Computed values

r2SCAN meta-GGA predicts that C on Al's site next to C on O's site in alpha-Al2O3 (R-3c) (charge +3, C1 symmetry, local vibrational mode: the 2nd highest of 4, mainly a stretch of O-C) (remark: its lab check passed, but had no case like this; the structure may be metastable in r2SCAN) has a harmonic wavenumber of 1102 cm-1, a harmonic wavenumber (¹³C in place of ¹²C at both of the defect's C) of 1071 cm-1 and a harmonic wavenumber (¹⁸O in place of ¹⁶O at an O 1.38 Å from the defect's C) of 1093 cm-1.
PBE0-D3(BJ)//ωB97X-D3(BJ) predicts that the gas-phase dissociative ionization e⁻ + AlMe2Et → AlMeEt⁺ + CH3 + 2 e⁻ (remark: not checked against measurements) has a thermochemical threshold energy at 0 K of 9.50 eV.
RPBE on rescaled r2SCAN geometries gives an Ar interstitial (Arᵢ) in NiAl (Pm-3m, cubic) (in a 1 bar argon atmosphere, barring compound formation) (remark: not checked against measurements; the small cell strains the interstitial, raising its energy) a log10 of the solubility in Ar atoms per host atom (100 °C) of -159.1, a log10 of the solubility in Ar atoms per host atom (400 °C) of -91.0 and a log10 of the solubility in Ar atoms per host atom (800 °C) of -59.4.
HSE06 on r2SCAN+rVV10 geometries predicts that Y-doped m-Hf₀.₅Zr₀.₅O₂ (P21/c), 6.25 cat% Y, with 1.56% compensating O vacancies (ε_xx = ε_yy = +2% referred to the polar phase's (111) plane, this phase's own lowest-energy orientation, one SQS realization, Hf₁₅Zr₁₅Y₂O₆₃) (remark: not checked against measurements) has a calculated band gap (counting any defect levels) of 5.24 eV.